[G0W0@r2SCAN, with the vacuum from r2SCAN] trigonal Zn4Sb2O9 (0001) surface [P-3c1, #165]: ionization energy (G0W0) = 7.83 eV, electron affinity χ at the G_0W_0 level = 4.40 eV